ZrVMo2 [P2/m] by GGA-PBEsol (remark: without LO-TO splitting) => top optical phonon 270 cm⁻¹
tetragonal ordered Cd0.5Hg0.5Se [P-4m2, no. 115] by GGA-PBEsol => shear modulus (Hill average) 14.70 GPa, Young's modulus (Hill average) 40.29 GPa, elastic constant C11 76.72 GPa, elastic constant C12 32.62 GPa, elastic constant C13 46.35 GPa, elastic constant C33 62.28 GPa
rhombohedral Sn2Si3CGe4 [R3m, no. 160] by GGA-PBE (remark: doubtful) => density of states within about 0.2 eV of the Fermi level 0.131 states/eV per atom
rhombohedral InScZnO4 [R3m, no. 160] by MACE-MPA-0 (machine-learned potential) => bulk modulus 135 GPa
AlSc3O6 [Cm] by GGA-PBEsol => lowest optical phonon at the zone centre (negative if imaginary) 94.39 cm⁻¹
orthorhombic RuIrNiCu [Pmm2, no. 25], uniaxially strained by -0.5% along [100] by GGA-PBE (remark: doubtful) => mean transverse strain 0.144 %
tetragonal TaVN2 [P4/mmm, no. 123], 10 GPa by DFT-LDA => density of states within about 0.2 eV of the Fermi level 0.705 states/eV per atom, mean Fermi velocity 5.043 10⁵ m/s
Sr2Cu3O4Br2 [I4/mmm], +0.5% uniaxial strain along [001] by GGA-PBEsol => density of states within about 0.4 eV of the Fermi level 0.250 states/eV per atom, spin polarisation near the Fermi level 10.06 %, largest spin moment on one atom 0.455 μB, energy relative to the unstrained cell 0.006 meV/atom, uniaxial stress, positive in tension 0.188 GPa
rhombohedral AgAuSSe [R3m, no. 160] by r²SCAN => density of states within about 0.2 eV of the Fermi level 0.808 states/eV per atom, mean Fermi velocity 4.665 10⁵ m/s
monoclinic PbS2O5 [P21/c, no. 14], +3% (001) biaxial strain by GGA-PBEsol => lattice constant a 4.609 Å, lattice constant b 9.539 Å, lattice constant c 12.03 Å, density 4.673 g/cm³, mean distance to the nearest neighbour 1.651 Å, shortest distance from Pb to its first shell of neighbours 2.474 Å
In4AlP5 [Imm2], -0.8% biaxial strain in the (100) plane by rVV10 => hole mass (harmonic mean over directions) 0.156 m_e
WMo3S8 [Imm2] by optB88-vdW => energy of formation -1.1 eV per atom
hexagonal ordered InSe0.5S0.5 [P-6m2, no. 187] by r²SCAN+D3(BJ) => energy of formation -0.7 eV per atom
cubic Sc2MnFeO6 [Fm-3m, no. 225] by GGA-PBE => energy of formation -2.0 eV per atom
fcc Ti by GGA-PBE => bulk modulus 110 GPa [measured: Ti (P63/mmc): bulk modulus = 105.1 GPa (300 K)]
alpha-quartz GeO2 [P3221, no. 154] by GGA-PBEsol => lattice constant a 4.988 Å, lattice constant c 5.692 Å, density 4.251 g/cm³, mean distance to the nearest neighbour 1.752 Å, shortest distance from Ge to another atom 1.752 Å [measured: a = 4.987, c = 5.652 Å (α-quartz type, 299 K), density = 4.2797 g/cm³ (quartz form, X-ray)]
marcasite-type CoSb2 by r²SCAN => density of states within about 0.2 eV of the Fermi level 0.294 states/eV per atom
monoclinic PdNiGe2 [P21/m, no. 11], -1.5% (010) biaxial strain by vdW-DF-cx => density of states within about 0.2 eV of the Fermi level 0.336 states/eV per atom
tetragonal TaNbS5 [I4mm, no. 107] by SevenNet-0 (machine-learned potential) => energy of formation -0.6 eV per atom
CdZn3Se2Te2 [Pm] by r²SCAN => mean electron mass 0.11 electron masses
tetragonal YGaAl2N4 [P-42m, no. 111] by SevenNet-l3i5 (machine-learned potential) => elastic constant C44 61.05 GPa
monoclinic PbSnBr2I2 [Pm, no. 6] by rev-vdW-DF2 (remark: doubtful) => hole mass (harmonic mean over directions) 2.440 m_e
VIr3 [I4/mmm] by r²SCAN => density of states within about 0.2 eV of the Fermi level 0.680 states/eV per atom, mean Fermi velocity 4.316 10⁵ m/s
half-Heusler ErPtBi by GGA-PBE => volume 26 Å³ per atom